When gaseous PdH(hfac) (name: (hexafluoroacetylacetonato)hydridopalladium) is calculated with ωB97X-D3(BJ), the stockholder (Hirshfeld) charge on Pd is 0.57 e, the Hirshfeld charge on the terminal H atom bonded to the central Pd is -0.10 e and the Hirshfeld charge on the hfac ligand is -0.47 e.
We ran ωB97X-D3(BJ) on gaseous Pd(NH2)(acac)⁻ (doublet, anion of: (acetylacetonato)(amido)palladium) and found that its stockholder (Hirshfeld) charge on Pd is 0.34 e, its Hirshfeld charge of the amido ligand is -0.56 e, its sum of Hirshfeld atomic charges over the acetylacetonate ligand is -0.78 e, its Hirshfeld ρ_s(Pd) is 0.81, its Hirshfeld spin population on the NH2 ligand is 0.12 and its sum of Hirshfeld atomic spin populations over the acac ligand is 0.08.